DFT results

According to vdW-DF3-opt1, BaSrZr2O6 (space group I-42m) (remark: doubtful: the cell and its end members may not have kept one structure) has an energy of mixing from BaZrO3 and SrZrO3 in the I4/mcm structure of 8.179 meV/atom.